Computed values

* orthorhombic TiIr2NbO8 (space group Cmmm), point defect F_O (next to 2 Ir and 1 Ti), sublattice concentration 1/16: SevenNet-l3i5 (machine-learned potential) ΔE_sub -0.57 eV
* tetragonal LaBC (space group I4mm), point defect Ba_La, sublattice concentration 1/8: LAK (remark: doubtful: it includes the strain energy of another functional's geometry) ΔE_sub 2.30 eV